Relaxed structures from a DFT study of these cases:
- a layer of atomic F on the Si/Ti-terminated Ti5Si3(0001) surface; 4.2 F atoms/nm²
- subsurface interstitial F under the Si/Ti-terminated Ti5Si3(0001) surface
- inward diffusion of F at the Si/Ti-terminated Ti5Si3(0001) surface
- outward diffusion of F at the Si/Ti-terminated Ti5Si3(0001) surface
- the transition state for diffusion of F into the Si/Ti-terminated Ti5Si3(0001) surface

They can include metastable forms, forms that only their symmetry keeps from distorting, and reference structures, such as a clean host or a free molecule. Many lattices were held, and may come from another functional. Learned potentials proposed many of the starting structures, and made any amorphous part.

A slab (2 F, 18 Si and 28 Ti atoms), relaxed in rev-vdW-DF2 with the first 16 atoms held:
48
Lattice="7.4436 0 0 -3.7218 6.4463 0 0 0 26.3" pbc="T T F"
Si 2.915 0 5.5
Ti 5.585 0 5.5
Ti 0.929 1.609 5.5
Si -1.458 2.524 5.5
Si 2.264 3.922 5.5
Ti -2.793 4.837 5.5
Ti 3.722 2.149 6.776
Ti 0 4.298 6.776
Ti 1.858 0 8.052
Si 4.529 0 8.052
Ti -0.929 1.609 8.052
Si 1.458 2.524 8.052
Si -2.264 3.922 8.052
Ti 2.793 4.837 8.052
Ti 3.722 2.149 9.328
Ti 0 4.298 9.328
Ti 0.923 1.598 10.598
Si 5.983 2.529 10.596
Si 2.259 3.913 10.614
Ti 4.644 4.845 10.614
Si -0.801 6.446 10.596
Ti 1.874 6.444 10.614
Ti 3.728 2.141 11.875
Ti -0.009 4.299 11.875
Ti 6.517 1.595 13.136
Si 1.459 2.528 13.127
Ti -1.877 6.442 13.136
Si 5.181 3.911 13.17
Ti 2.794 4.84 13.169
Si 0.797 6.442 13.169
Ti 3.7 2.155 14.44
Ti 0.016 4.282 14.44
Ti 0.902 1.563 15.623
Si 5.958 2.539 15.704
Ti 4.629 4.846 15.679
Si -0.78 6.43 15.704
Ti 1.883 6.432 15.679
Si 2.233 3.867 15.846
Ti 3.738 2.088 17.113
Ti -0.061 4.281 17.113
Si 1.461 2.53 18.038
Ti 6.534 1.515 18.096
Ti -1.955 6.417 18.096
Si 5.17 3.847 18.191
Si 0.746 6.401 18.191
Ti 2.772 4.802 18.56
F 0.063 0.11 19.259
F 2.539 4.398 20.298

A slab (2 F, 18 Si and 28 Ti atoms), relaxed in rev-vdW-DF2 with the first 16 atoms held:
48
Lattice="7.4436 0 0 -3.7218 6.4463 0 0 0 26.3" pbc="T T F"
Si 2.915 0 5.5
Ti 5.585 0 5.5
Ti 0.929 1.609 5.5
Si -1.458 2.524 5.5
Si 2.264 3.922 5.5
Ti -2.793 4.837 5.5
Ti 3.722 2.149 6.776
Ti 0 4.298 6.776
Ti 1.858 0 8.052
Si 4.529 0 8.052
Ti -0.929 1.609 8.052
Si 1.458 2.524 8.052
Si -2.264 3.922 8.052
Ti 2.793 4.837 8.052
Ti 3.722 2.149 9.328
Ti 0 4.298 9.328
Si 2.92 0.001 10.599
Ti 5.597 0.003 10.611
Ti 0.921 1.601 10.611
Si -1.463 2.533 10.61
Si 2.261 3.918 10.599
Ti -2.799 4.848 10.594
Ti 3.713 2.147 11.872
Ti 0.006 4.304 11.872
Si -2.26 3.913 13.125
Ti 1.837 0.004 13.154
Si 4.514 0.003 13.164
Ti -0.928 1.606 13.176
Si 1.462 2.539 13.164
Ti 2.8 4.857 13.153
Ti 3.741 2.162 14.435
Ti -0.022 4.288 14.435
Ti -2.792 4.835 15.623
Si 2.961 0.016 15.671
Ti 5.577 0.01 15.656
Ti 0.924 1.622 15.657
Si 2.227 3.89 15.669
Si -1.491 2.582 15.8
F -3.703 6.413 16.862
Ti 3.673 2.171 17.14
Ti 0.005 4.349 17.14
Ti 1.893 0.038 18.079
Ti 2.741 4.825 18.079
Si -2.298 3.98 18.219
Si 4.526 0.037 18.276
Si 1.426 2.544 18.277
Ti -1.016 1.76 18.647
F 6.295 1.977 20.415

A slab (2 F, 18 Si and 28 Ti atoms), relaxed in rev-vdW-DF2 with the first 16 atoms held:
48
Lattice="7.4436 0 0 -3.7218 6.4463 0 0 0 26.3" pbc="T T F"
Si 2.915 0 5.5
Ti 5.585 0 5.5
Ti 0.929 1.609 5.5
Si -1.458 2.524 5.5
Si 2.264 3.922 5.5
Ti -2.793 4.837 5.5
Ti 3.722 2.149 6.776
Ti 0 4.298 6.776
Ti 1.858 0 8.052
Si 4.529 0 8.052
Ti -0.929 1.609 8.052
Si 1.458 2.524 8.052
Si -2.264 3.922 8.052
Ti 2.793 4.837 8.052
Ti 3.722 2.149 9.328
Ti 0 4.298 9.328
Si 2.928 0 10.601
Ti 5.604 0 10.604
Ti 0.92 1.593 10.604
Si -1.464 2.536 10.601
Si 2.258 3.911 10.601
Ti -2.802 4.853 10.604
Ti 3.722 2.149 11.875
Ti 0 4.298 11.875
Ti 1.882 0 13.126
Si 4.506 0 13.141
Ti -0.941 1.63 13.126
Si 1.469 2.545 13.141
Si -2.253 3.902 13.142
Ti 2.781 4.817 13.125
Ti 3.722 2.148 14.436
Ti 0 4.297 14.436
F 0 0.001 14.461
Ti 5.59 0 15.727
Ti 0.927 1.606 15.727
Ti -2.795 4.841 15.727
Si 2.977 0 15.753
Si -1.489 2.578 15.754
Si 2.234 3.868 15.753
Ti 3.721 2.149 17.13
Ti 0.001 4.297 17.13
Ti 1.779 -0.001 18.113
Ti -0.89 1.54 18.113
Ti 2.832 4.905 18.112
Si 4.461 0 18.197
Si 1.491 2.582 18.197
Si -2.23 3.862 18.197
F -3.722 6.445 19.246

A slab (2 F, 18 Si and 28 Ti atoms), relaxed in rev-vdW-DF2 with the first 16 atoms held:
48
Lattice="7.4436 0 0 -3.7218 6.4463 0 0 0 26.3" pbc="T T F"
Si 2.915 0 5.5
Ti 5.585 0 5.5
Ti 0.929 1.609 5.5
Si -1.458 2.524 5.5
Si 2.264 3.922 5.5
Ti -2.793 4.837 5.5
Ti 3.722 2.149 6.776
Ti 0 4.298 6.776
Ti 1.858 0 8.052
Si 4.529 0 8.052
Ti -0.929 1.609 8.052
Si 1.458 2.524 8.052
Si -2.264 3.922 8.052
Ti 2.793 4.837 8.052
Ti 3.722 2.149 9.328
Ti 0 4.298 9.328
Si 2.922 0 10.603
Ti 5.598 0 10.604
Ti 0.923 1.599 10.604
Si -1.461 2.531 10.603
Si 2.261 3.916 10.603
Ti -2.799 4.848 10.604
Ti 3.722 2.149 11.87
Ti 0 4.298 11.87
Si 4.516 0 13.14
Si 1.464 2.535 13.14
Si -2.258 3.911 13.14
Ti 1.841 0 13.17
Ti -0.921 1.594 13.17
Ti 2.801 4.852 13.17
Ti 3.722 2.149 14.434
Ti 0 4.297 14.434
Ti 5.559 0 15.63
Ti 0.942 1.632 15.63
Ti -2.78 4.814 15.629
Si 2.961 0 15.727
Si -1.481 2.564 15.727
Si 2.241 3.882 15.726
F 0 0 16.863
Ti 3.721 2.149 17.138
Ti 0 4.297 17.138
Ti 1.848 0 18.16
Si 4.444 0 18.24
Ti -0.925 1.6 18.16
Si 1.499 2.597 18.241
Si -2.222 3.849 18.24
Ti 2.797 4.845 18.16
F 3.721 6.446 19.31
